Simulation summary

Sn (I-43d) | r²SCAN | average nearest-neighbor distance ⟨dNN⟩: 3.237 angstrom | length of lattice vector a: 6.922 angstrom | average distance from the Sn site to its 8 nearest neighbors: 3.237 angstrom
B2NAs (P-3m1), same cell size and shape as B2NP | rVV10 (remark: doubtful) | average nearest-neighbor distance ⟨dNN⟩: 1.702 angstrom | average distance from the As site to its 3 nearest neighbors: 2.130 angstrom